First-principles data

With HSE, we obtain for triclinic Ti₈Ta₂C₅ in P-1 a near-Fermi-level density of states (DOS, window half-width ≈ 0.4 eV) of 0.487 states/eV per atom.
With HSE, we obtain for Na substituting for Ti (8-fold site) in Ti5Ge3 in P63/mcm (1 in 20) a near-Fermi-level density of states (DOS, window half-width ≈ 0.4 eV) of 0.417 states/eV per atom.